Calculated properties

crystal, space group, case, method, volume per atom [A^3/atom]
ordered Ge₀.₅Si₀.₅P, #8, (010) plane strained biaxially by +3%, PBEsol, 17
PtCoFe₆, #123, (100) plane strained biaxially by +0.8%, EAM (force field), 12